Calculated properties

We ran DFT (PBEsol) on neutral antisite magnesium on the cadmium sublattice (Mg_Cd) (site 3 of 5) in MgCd5S2Te4 (space group P1) (24-atom supercell, referenced to the pure elements) and found that its defect formation energy is -1.05 eV.
We ran r2SCAN meta-GGA on a neutral Ga vacancy (site 2 of 3) in Ga5AlN6 (space group C222) (24-atom cell, from the pure elements) (remark: doubtful: the cell isn't fully relaxed) and found that its defect formation energy is 7.28 eV.
When neutral interstitial tellurium (Te_i) in SrCuTeO6 (space group P312) (27-atom supercell, referenced to the pure elements) is calculated with HSE06 hybrid DFT (remark: doubtful: it includes the strain energy of another functional's geometry), the defect formation energy is -7.83 eV.
When a neutral vacant silicon site (Va_Si) in TiNbSi2As2 (space group P4mm) (24-atom supercell, referenced to the pure elements) is calculated with TM (remark: doubtful: it includes the strain energy of another functional's geometry), the defect formation energy is 2.74 eV.
We ran HSE06 hybrid DFT on a neutral Sc-on-Rh antisite in Sc2Rh4Cu2B (space group I4/mmm) (36-atom cell, from the pure elements) (remark: doubtful: it includes the strain energy of another functional's geometry) and found that its defect formation energy is 1.61 eV.
When a neutral vacant nitrogen site (Va_N) (site 6 of 6) in ScAl2N3 (space group P3m1) (48-atom supercell, referenced to the pure elements) is calculated with DFT (PBEsol), the defect formation energy is 5.44 eV.
When neutral interstitial lanthanum (La_i) in LaYGa2Al2 (space group P-3m1) (24-atom supercell, referenced to the pure elements) is calculated with HSE06 hybrid DFT (remark: doubtful: it includes the strain energy of another functional's geometry), the defect formation energy is 2.08 eV.
When a neutral vacant cadmium site (Va_Cd) in ordered Mg0.5Cd0.5S0.5Te0.5 (space group Pmm2) (32-atom supercell, referenced to the pure elements) is calculated with r²SCAN+D3(BJ)-ATM, the defect formation energy is 2.99 eV.
When a neutral vacant antimony site (Va_Sb) (site 2 of 3) in Sr2PtNi3Sb4 (space group P-4m2) (30-atom supercell, referenced to the pure elements) is calculated with BEEF-vdW (remark: doubtful: it includes the strain energy of another functional's geometry), the defect formation energy is 1.13 eV.
When a neutral vacant potassium site (Va_K) (site 1 of 2) in K3Ta2FeO9 (space group P-3m1) (30-atom supercell, referenced to the pure elements) is calculated with r²SCAN+rVV10, the defect formation energy is 4.98 eV.
When the neutral hydrogen interstitial (H_i) in ThIrSi3 (space group I4mm) (-2% biaxial epitaxial strain on (001) (ordered-phase indexing), 25-atom simulation cell, elemental phases as reference) is calculated with MACE-MPA-0 (machine-learned potential), the defect formation energy is 0.74 eV.
We ran HSE06 hybrid DFT on a neutral vacant oxygen site (Va_O) (site 3 of 3) in La2NiPtO6 (space group P2_1/c) (40-atom supercell, referenced to the pure elements) (remark: doubtful: it includes the strain energy of another functional's geometry) and found that its defect formation energy is 2.85 eV.
When neutral antisite arsenic on the scandium sublattice (As_Sc) (next to 3 As and 3 Te) in Sc8SiAs3Te4 (space group R-3m) (32-atom supercell, referenced to the pure elements) is calculated with r2SCAN meta-GGA, the defect formation energy is 3.75 eV.
When a neutral vacant germanium site (Va_Ge) (4-fold site) in Ba2AuIn4Ge3 (space group P-4m2) (30-atom supercell, referenced to the pure elements) is calculated with DFT (PBEsol) (remark: doubtful: it relaxed to a cell whose proportions differ from the given one's by over 8%), the defect formation energy is 0.03 eV.
We ran HSE06 hybrid DFT on a neutral vacant silicon site (Va_Si) in CeNi2Si2 (space group I4/mmm) (25-atom supercell, referenced to the pure elements) (remark: doubtful: it includes the strain energy of another functional's geometry) and found that its defect formation energy is 3.33 eV.
We ran vdW-DF3-opt1 on a neutral vacant copper site (Va_Cu) (next to 12 Au) in Au8Cu3 (space group C2/m) (33-atom cell, Cu-rich growth conditions) (remark: doubtful: it includes the strain energy of another functional's geometry) and found that its defect formation energy is 0.60 eV.
When a neutral vacant rubidium site (Va_Rb) in RbK2I3 (space group P-3m1) (24-atom supercell, referenced to the pure elements) is calculated with r2SCAN meta-GGA, the defect formation energy is 4.76 eV.
We ran r²SCAN+D3(BJ) on the neutral carbon interstitial (C_i) in LaPdIn4Ga2 (space group P4/mmm) (32-atom supercell, referenced to the pure elements) and found that its defect formation energy is 2.88 eV.
When neutral antisite hafnium on the zirconium sublattice (Hf_Zr) (site 3 of 3) in HfZr3NbN5 (space group I4mm) (50-atom supercell, referenced to the pure elements) is calculated with HSE06 hybrid DFT (remark: doubtful: it includes the strain energy of another functional's geometry), the defect formation energy is -0.45 eV.
We ran GAM on neutral antisite lead on the tellurium sublattice (Pb_Te) (next to 1 Mg, 2 Pb and 3 Sn) in MgPbSn2Te4 (space group P2/m) (32-atom supercell, referenced to the pure elements) (remark: doubtful: it includes the strain energy of another functional's geometry) and found that its defect formation energy is 1.93 eV.
When the neutral fluorine interstitial (F_i) in Cu6CrO8 (space group Fm-3m) (30-atom supercell, referenced to the pure elements) is calculated with r2SCAN meta-GGA (remark: doubtful: it includes the strain energy of another functional's geometry), the defect formation energy is -3.29 eV.
When a neutral vacant iridium site (Va_Ir) in BaIr2BP (space group I4mm) (25-atom supercell, referenced to the pure elements) is calculated with HSE06 hybrid DFT (remark: doubtful: it includes the strain energy of another functional's geometry), the defect formation energy is 2.79 eV.
We ran DFT-LDA on the neutral lithium interstitial (Li_i) in MgLu2TiO6 (space group P2_1/c) (40-atom supercell, referenced to the pure elements) (remark: doubtful: it includes the strain energy of another functional's geometry) and found that its defect formation energy is 0.80 eV.
When neutral antisite tin on the copper sublattice (Sn_Cu) in CoCuSn2 (space group P-6m2) (32-atom supercell, referenced to the pure elements) is calculated with DFT (PBEsol), the defect formation energy is 0.91 eV.
When a neutral vacant hafnium site (Va_Hf) in Hf2CSb (space group P6_3/mmc) (32-atom supercell, referenced to the pure elements) is calculated with HSE06 hybrid DFT (remark: doubtful: it includes the strain energy of another functional's geometry), the defect formation energy is 3.91 eV.
When neutral antisite platinum on the scandium sublattice (Pt_Sc) in ScPt3Al2 (space group P6_3/mmc) (48-atom supercell, referenced to the pure elements) is calculated with r2SCAN meta-GGA (remark: doubtful), the defect formation energy is 3.39 eV.
When the neutral nitrogen interstitial (N_i) in Ti4P3 (space group I-43d) (28-atom cell, P-rich growth conditions) is calculated with HSE06 hybrid DFT (remark: doubtful: it includes the strain energy of another functional's geometry), the defect formation energy is 1.25 eV.
We ran r²SCAN+SOC on a neutral Pt vacancy (next to 10 Ag and 2 Pt) in Pt2Ag3 (space group P2/m) (40-atom cell, Ag-rich) (remark: doubtful: it includes the strain energy of another functional's geometry) and found that its defect formation energy is 0.91 eV.
We ran r2SCAN meta-GGA on a neutral Fe vacancy in Mn4FeGe3 (space group P-31m) (32-atom cell, from the pure elements) and found that its defect formation energy is 0.60 eV.
When a neutral vacant tantalum site (Va_Ta) in HfTaSe4 (space group P-3m1) (36-atom supercell, referenced to the pure elements) is calculated with DFT-LDA (remark: doubtful: it includes the strain energy of another functional's geometry), the defect formation energy is 3.27 eV.
We ran r2SCAN meta-GGA on the neutral hydrogen interstitial (H_i) in CaNbSi2O7 (space group C2) (33-atom supercell, referenced to the pure elements) and found that its defect formation energy is 0.22 eV.
When the neutral oxygen interstitial (O_i) in Ga4Al4NP7 (space group Cm) (32-atom supercell, referenced to the pure elements) is calculated with r2SCAN meta-GGA, the defect formation energy is -2.20 eV.